Calculated properties

compound	system	functional	remark	total energy difference with respect to the Pca2_1 ferroelectric film [meV per formula unit]
Hf0.5Zr0.5O2 (Pca2₁) doped with Ge at 6.25% of the cation sublattice	in-plane lattice fixed to the polar phase's (001) plane at +1% biaxial strain, most stable orientation of this phase, one Hf15Zr15Ge2O64 special quasirandom structure	r2SCAN+rVV10	not checked against measurements	-4.9
monoclinic (P21/c) ZrO2 with Ge on 6.25% of the cation sites	clamped to the polar phase's (111) plane at 0% biaxial strain, in its own lowest orientation, one quasi-random Zr30Ge2O64 cell	r2SCAN+rVV10	not checked against measurements; the monoclinic phase is strongly distorted	19.8